{"compound": "Al(C2H5)3 adsorbed on Al-terminated θ-CuAl2(001) precovered with 1.1 iPr-amd per nm²", "system": "1.83 nm² cell, iPr-amd: N,N'-diisopropylacetamidinate", "method": "rev-vdW-DF2", "remark": "this method missed its lab check on clean surfaces; the surface itself rearranges; the layer rearranges into a higher form than its reference, and a lower one may exist", "adsorption energy (negative if bound) [eV]": -1.16}
{"compound": "IrF6 adsorbed on CO-precovered Ir(211) with 7.3 CO per nm²", "system": "cell cross-section 1.09 nm^2", "method": "RPBE//rev-vdW-DF2", "remark": "the same calculation in rev-vdW-DF2 missed its lab check on clean surfaces; the layer has a lower arrangement that the search missed", "adsorption energy (negative if bound) [eV]": -0.75}
{"compound": "MoCp(CO)2(NO) adsorbed on Mo(321) precovered with 10.8 NH per nm²", "system": "cell cross-section 1.67 nm^2", "method": "optB88-vdW//rev-vdW-DF2", "remark": "the same calculation in rev-vdW-DF2 missed its lab check on clean surfaces; the surface itself rearranges; an adsorbed state may be short-lived; it may split as it lands", "adsorption energy (negative if bound) [eV]": -1.85}
{"compound": "MoO2Cl2 on Si-terminated Mo3Si(110) with 8.9 preadsorbed Si atoms per nm²", "system": "cell cross-section 1.35 nm^2", "method": "RPBE//rev-vdW-DF2", "remark": "the same calculation in rev-vdW-DF2 missed its lab check on clean surfaces; an adsorbed state may be short-lived", "adsorption energy (negative if bound) [eV]": -1.01}
{"compound": "Ru(cod)(CO)3 adsorbed on Ru(0001) precovered with 7.5 O per nm²", "system": "1.59 nm² cell, cod: 1,5-cyclooctadiene", "method": "RPBE//rev-vdW-DF2", "remark": "the same calculation in rev-vdW-DF2 missed its lab check on clean surfaces; a ligand is bound by another atom than usual", "adsorption energy (negative if bound) [eV]": -0.12, "change in adsorption energy from the clean surface (positive if weaker) [eV]": 1.22}
{"compound": "Si2H6* on Si-terminated PtSi(011) (b < a < c) at a preadsorbed Si coverage of 15.8 nm⁻²", "system": "cell cross-section 1.58 nm^2", "method": "r2SCAN+rVV10//rev-vdW-DF2", "remark": "the same calculation in rev-vdW-DF2 missed its lab check on clean surfaces; the search may have missed a lower arrangement of the layer", "adsorption energy (negative if bound) [eV]": -0.41, "change in adsorption energy from the clean surface (positive if weaker) [eV]": -0.04}
{"compound": "RhF4 adsorbed on a MnP-type RhSi(011) slab (axes b < a < c), Si-terminated and precovered with 7.6 F per nm²", "system": "cell cross-section 1.58 nm^2", "method": "RPBE//rev-vdW-DF2", "remark": "the same calculation in rev-vdW-DF2 missed its lab check on clean surfaces; the surface itself rearranges; an adsorbed state may be short-lived; the search may have missed a lower arrangement of the layer", "adsorption energy (negative if bound) [eV]": -3.23, "change in adsorption energy from the clean surface (positive if weaker) [eV]": 1.34}
{"compound": "HfI4/HfSi(210) (Si termination, lattice parameters b < c < a)", "method": "RPBE//rev-vdW-DF2", "remark": "the same calculation in rev-vdW-DF2 missed its lab check", "adsorption energy (negative if bound) [eV]": -1.46, "formation energy (against Hf(s), HI(g) and H2(g)) [eV]": -6.42}
{"compound": "H2 adsorbed on the (211) face of rhodium with an existing adlayer of 2.2 acac/nm²", "system": "1.78 nm² cell, acac: acetylacetonate", "method": "optB88-vdW//rev-vdW-DF2", "remark": "the same calculation in rev-vdW-DF2 missed its lab check on clean surfaces; it may split as it lands", "adsorption energy (negative if bound) [eV]": -0.14}
{"compound": "PH3 adsorption on AlN(10-10) bearing Al–NH2 and N–H terminations, one per top atom", "system": "adsorbed as the whole molecule, 1.08 per square nanometre", "method": "RPBE-D3//r2SCAN+rVV10", "remark": "not checked against measurements", "adsorption energy (negative if bound) [eV]": -0.25}
{"compound": "hexafluoroacetylacetone (enol) adsorbed on bare β-Si3N4(0001)", "system": "coverage 0.67 per nm², intact", "method": "ωB97M-V//r2SCAN+rVV10", "remark": "not checked against measurements; the surface is metastable, as it has a lower form; at best metastable, as a reacted form is lower in r2SCAN+rVV10", "adsorption energy (negative if bound) [eV]": -6.35}
{"compound": "SiH3Cl on the Si-terminated CoSi2(111) surface bearing 0.7 1,4-diisopropyl-1,4-diazabutadiene ligands per nm²", "system": "1.49 nm² cell, iPr-dad: 1,4-diisopropyl-1,4-diazabutadiene", "method": "optB88-vdW//rev-vdW-DF2", "remark": "the same calculation in rev-vdW-DF2 missed its lab check on clean surfaces", "adsorption energy (negative if bound) [eV]": -0.49}
{"compound": "SiH3CH3 on the CH3O-modified NbSi2(10-12) slab (silicon termination, initial CH3O surface density 7.8 per nm²)", "system": "cell cross-section 1.53 nm^2", "method": "rev-vdW-DF2", "remark": "this method missed its lab check on clean surfaces; the surface itself rearranges; an adsorbed state may be short-lived", "adsorption energy (negative if bound) [eV]": -0.25}
{"compound": "AsH3 on wurtzite ZnO(0001) hydroxylated with 5.6 bridging OH per square nanometre", "system": "adsorbed as the whole molecule, 0.92 per square nanometre", "method": "r2SCAN+rVV10", "remark": "not checked against measurements; the slab has an unscreened polarization field", "adsorption energy (negative if bound) [eV]": -0.42}
{"compound": "HfCp(NMe2)3 adsorbed on bare monoclinic HfO2(001)", "system": "adsorbed as the whole molecule, 0.95 per square nanometre", "method": "RPBE-D3//r2SCAN+rVV10", "remark": "not checked against measurements; partly dissociated, with a bond stretched by over 18%; the surface is metastable, as it has a lower form; a bond of the surface opens", "adsorption energy (negative if bound) [eV]": -3.06}
{"compound": "magnesocene adsorbed on clean Ta(110)", "system": "adsorbed as the whole molecule, 0.81 per square nanometre", "method": "rev-vdW-DF2", "remark": "the same calculation in r2SCAN+rVV10 missed its lab check; partly dissociated, with a bond stretched by over 18%; at best metastable, as a reacted form is lower in r2SCAN+rVV10", "adsorption energy (negative if bound) [eV]": -3.46}
{"compound": "WF6 on tetragonal WSi2(112), Si-terminated, precovered with N(CH3)2 (3.2 nm⁻²)", "system": "cell cross-section 1.24 nm^2", "method": "rev-vdW-DF2", "remark": "this method missed its lab check on clean surfaces", "adsorption energy (negative if bound) [eV]": -1.00, "change in adsorption energy from the clean surface (positive if weaker) [eV]": -0.03}
{"compound": "SF6/hydroxylated β-Ga2O3(010) with terminal and bridging OH coverages of 5.8 and 5.8 nm⁻² respectively", "system": "adsorbed as the whole molecule, 0.73 per square nanometre", "method": "r2SCAN+rVV10", "remark": "not checked against measurements", "adsorption energy (negative if bound) [eV]": -0.40}
{"compound": "SiH4 adsorbed on a silicon-terminated TaSi2(10-12) slab precovered with 15.7 fluorine atoms per nm²", "system": "cell cross-section 1.53 nm^2", "method": "RPBE//rev-vdW-DF2", "remark": "the same calculation in rev-vdW-DF2 missed its lab check on clean surfaces; the surface itself rearranges; the layer rearranges into a lower form than its reference; an adsorbed state may be short-lived; it may split as it lands; the layer has a lower arrangement that the search missed; the search may have missed a lower arrangement of the layer; may include a further rebuilding of the surface", "adsorption energy (negative if bound) [eV]": 0.19}
{"compound": "SF6 adsorbed on bare hexagonal La2O3(0001)", "system": "coverage 0.83 per nm², intact", "method": "r2SCAN+rVV10", "remark": "not checked against measurements; at best metastable, as a reacted form is lower in r2SCAN+rVV10", "adsorption energy (negative if bound) [eV]": -0.31}
{"compound": "NiCl2 adsorbed on a silicon-terminated NiSi2(111) slab precovered with 6.1 iodine atoms per nm²", "system": "cell cross-section 1.15 nm^2", "method": "r2SCAN+rVV10//rev-vdW-DF2", "remark": "the same calculation in rev-vdW-DF2 missed its lab check on clean surfaces; a bond is so stretched that an adsorbate may be little more than its pieces", "adsorption energy (negative if bound) [eV]": -2.70}
{"compound": "Ti(NMe2)4 adsorbed on bare GaN(10-10)", "system": "adsorbed as the whole molecule, 1.01 per square nanometre", "method": "ωB97M-V//r2SCAN+rVV10", "remark": "not checked against measurements; partly dissociated, with a bond stretched by over 18%", "adsorption energy (negative if bound) [eV]": -4.33}
{"compound": "SiHMe3 adsorbed on bare rutile TiO2(110)", "system": "adsorbed as the whole molecule, 0.87 per square nanometre", "method": "r2SCAN+rVV10", "remark": "not checked against measurements; depends on the slab's thickness; at best metastable, as a reacted form is lower in r2SCAN+rVV10", "adsorption energy (negative if bound) [eV]": -0.94}
{"compound": "CoCp2 adsorbed on bare bixbyite Y2O3(111)", "system": "adsorbed as the whole molecule, 0.52 per square nanometre", "method": "rev-vdW-DF2//r2SCAN+rVV10", "remark": "not checked against measurements; partly dissociated, with a bond stretched by over 18%", "adsorption energy (negative if bound) [eV]": -0.91}